## Mg2PbZnTe4 (magnesium lead zinc telluride) (Pm), on the lattice of Mg2HgZnTe4
GLLB-SC results
hole effective mass mh* harmonically averaged over directions: 0.427 mₑ

## Al4InYSc6N12 (Cm)
GGA-PBEsol results
hole effective mass mh* harmonically averaged over directions: 1.913 mₑ

## Y2S2Te (P-3m1)
PBEsol+SOC results
hole effective mass mh* harmonically averaged over directions: 0.348 mₑ

## CH3N3O2S (P-1)
HSE06+D3 results
remark: doubtful
hole effective mass mh* harmonically averaged over directions: 4.128 mₑ

## Pb3SnCd2S6 (lead tin cadmium sulfide) (P-3m1)
r²SCAN results
hole effective mass mh* harmonically averaged over directions: 1.752 mₑ

## C16H16N2Se4 (P-1)
HSE06+D3(BJ) results
remark: doubtful
hole effective mass mh* harmonically averaged over directions: 2.908 mₑ

## CaWSe4 (calcium tungsten selenide) (I4_1/a)
mBJ results
hole effective mass mh* harmonically averaged over directions: 1.140 mₑ

## ordered In0.4Al0.2Ga0.4P0.8As0.2 (Cm), +1.2% uniaxial strain along [100]
GGA-PBEsol results
hole effective mass mh* harmonically averaged over directions: 0.183 mₑ
E_strain: 1.117 meV atom⁻¹
uniaxial stress (+ tensile, − compressive): 1.366 GPa

## ZrSi5C6 (P-4m2)
GGA-PBEsol results
hole effective mass mh* harmonically averaged over directions: 0.634 mₑ

## ordered Cs0.5Rb0.5O (C2/c), on the lattice of CsKO2
DFT-LDA results
hole effective mass mh* harmonically averaged over directions: 3.772 mₑ

## Sr2SI2 (R-3m)
mBJ results
hole effective mass mh* harmonically averaged over directions: 0.965 mₑ

## Ca2Al2Se5 (calcium aluminum selenide) (P-3m1)
DFT-LDA results
hole effective mass mh* harmonically averaged over directions: 0.511 mₑ